Crystal, Method, Remark, Result
C15 MgCu₂(110) on an orthorhombic Ba₂ZnBi₂(010) substrate, r2SCAN+rVV10, this method failed a lab check: work of separation, ideal work of separation 1.19 J/m²
TiO₂(112) [I4₁/amd] on a cubic TlBr(100) substrate, r2SCAN+rVV10, -, ideal work of separation 0.265 J/m²; minimum distance across the interface d_min 2.85 Å; interface dipole (ID) 0.562 eV
orthorhombic Li₂PdO₂(011) on a hexagonal MoSe₂(0001) substrate, r2SCAN+rVV10, -, ideal work of separation 0.454 J/m²; minimum distance across the interface d_min 2.67 Å; interface dipole (ID) -0.469 eV
Aea2 Si2CN4(100) on P43212 ZnP2(001), r2SCAN+rVV10, -, ideal work of separation 0.943 J/m²; minimum distance across the interface d_min 1.67 Å; interface dipole (ID) 0.952 eV